Computed values

- MgZnGeO4 (space group C2/m, #12): r2SCAN mean separation ⟨d⟩ between germanium and its 4 closest neighbors 1.773 Å